Computed values

Compound; Case; Method; Remark; Electronic energy of the triplet relative to the singlet [eV]
gaseous RhCp(NCMe); name: (acetonitrile)(cyclopentadienyl)rhodium; ωB97M-V//ωB97X-D3(BJ); -; 0.37
gaseous Ni(Me-amd)2; name: bis(N,N'-dimethylacetamidinato)nickel; r2SCAN-D4//ωB97X-D3(BJ); -; 0.39
gaseous VCl3(NEt2)⁺; singlet, cation of: trichloro(diethylamido)vanadium; r2SCAN-D4//ωB97X-D3(BJ); the ion is at best metastable; 0.80